First-principles data

- alpha-quartz SiO2 [P3221], F on O's site next to Sn on Si's site, charge 0, spin 1/2, about C1 symmetry, nucleus: F with 1 Si at 1.58 Å, part of the defect, 2.9 Å from the atom with the most spin: r²SCAN on HSE06 geometries net spin on the atom (in its Voronoi cell) 0.000 electrons
- monoclinic hafnium oxide, point defect C_i, charge +1, spin 1/2, about C1 symmetry, nucleus: Hf with 7 O at 2.05 to 2.34 Å and 1 C at 2.32 Å, 2.32 Å from the atom with the most spin: PBEsol on HSE06 geometries net spin on the atom (in its Voronoi cell) -0.003 electrons
- silicon, (C_Si + Sb_Si) complex, charge 0, spin 1/2, about C3v symmetry, nucleus: Si with 3 Si at 2.34 Å and 1 Sb at 2.57 Å, 4.32 Å from the atom with the most spin, mean of 3 alike: r²SCAN on HSE06 geometries net spin on the atom (in its Voronoi cell) 0.047 electrons
- 4H-silicon carbide [P6_3mc, hexagonal], (Mg_Si + H_i) complex, 4H polytype, charge +1, spin 1, on the quasi-cubic site of Si, about Cs symmetry, nucleus: Si with 4 C at 1.86 to 1.88 Å, 1.86 Å from the atom with the most spin, mean of 2 alike: DD-PBE0 on HSE06 geometries net spin on the atom (in its Voronoi cell) 0.005 electrons
- IGZO [P2/m, monoclinic], point defect F_i, Ga and Zn ordered in rows, charge 0, spin 1/2, about Cs symmetry, nucleus: F with 2 Zn at 1.93 Å and 1 Ga at 2.03 Å, part of the defect, 2.31 Å from the atom with the most spin: r²SCAN on HSE06 geometries net spin on the atom (in its Voronoi cell) 0.032 electrons
- beta-Si3N4 [P63/m], Ge on N's site, charge 0, spin 1/2, on the N site with 3 Si at a mean 1.73 Å, about C3h symmetry, nucleus: Si with 4 N at 1.71 to 1.74 Å, 3.98 Å from the atom with the most spin, mean of 6 alike: DD-PBE0 on HSE06 geometries (remark: this charge is never the stable one) net spin on the atom (in its Voronoi cell) 0.001 electrons
- wurtzite AlN [P63mc], interstitial N, charge -2, spin 1/2, about Cs symmetry, nucleus: Al with 5 N at 1.92 to 2.06 Å, 1.97 Å from the atom with the most spin: hybrid DFT (HSE06) (remark: this charge is never the stable one) net spin on the atom (in its Voronoi cell) 0.017 electrons, net s spin on the atom (in its PAW sphere) 0.001 electrons, net p spin on the atom (in its PAW sphere) 0.008 electrons, net d spin on the atom (in its PAW sphere) 0.007 electrons
- Si2N2O [Cmc21], P on Si's site, charge 0, spin 1/2, about C1 symmetry, nucleus: P with 1 O at 1.69 Å and 3 N at 1.70 to 1.81 Å, part of the defect and with the most spin: r²SCAN on HSE06 geometries (remark: this charge is never the stable one) net spin on the atom (in its Voronoi cell) 0.464 electrons
- zinc oxide, (Cu_Zn + N_O) complex, charge +2, spin 1, about Cs symmetry, nucleus: Cu with 2 O at 1.85 Å and 1 N at 1.87 Å, part of the defect, 1.87 Å from the atom with the most spin: r²SCAN on HSE06 geometries net spin on the atom (in its Voronoi cell) 0.481 electrons
- monoclinic zirconia [P2_1/c, monoclinic], point defect Ti_Zr, charge +2, spin 1, about C1 symmetry, nucleus: Ti with 7 O at 1.89 to 2.17 Å, part of the defect, 2.11 Å from the atom with the most spin: PBEsol on HSE06 geometries (remark: a lower, rearranged state exists) net spin on the atom (in its Voronoi cell) -0.046 electrons
- zincblende Si0.5Ge0.5 [F-43m, cubic], point defect V_Si, an ordered alloy, charge +1, spin 1/2, about C3v symmetry, nucleus: Ge with 3 Si at 2.40 to 2.42 Å, 3.78 Å from the atom with the most spin, mean of 3 alike: r²SCAN on HSE06 geometries (remark: sensitive to the k-mesh) net spin on the atom (in its Voronoi cell) 0.046 electrons
- hafnium silicate [I4_1/amd, tetragonal], point defect P_Si, charge 0, spin 1/2, about C2 symmetry, nucleus: Hf with 8 O at 2.11 to 2.27 Å, 3.5 Å from the atom with the most spin, mean of 2 alike: PBEsol on HSE06 geometries (remark: this charge is never the stable one) net spin on the atom (in its Voronoi cell) 0.013 electrons
- tetragonal strontium titanate [I4/mcm, tetragonal], point defect Cu_Ti, charge -2, spin 1/2, about C1 symmetry, nucleus: Cu with 6 O at 1.98 to 2.11 Å, part of the defect and with the most spin: PBEsol on HSE06 geometries (remark: some of the distortion may be the host's own) net spin on the atom (in its Voronoi cell) 0.617 electrons